- free-standing (101) slab of polar orthorhombic (Pca21) HfO2 with 8 cation layers, P along c, 2 F⁻ adsorbed on the P+ surface and 2 F substituting for O on the P− surface per 36 Å²: r2SCAN+rVV10 (remark: not checked against measurements; it may have no barrier to the lower form; only metastable) deviation of the cation interplanar spacing d_7,8 from its bulk value (planes indexed from the surface with positive polarization charge) -12.7 %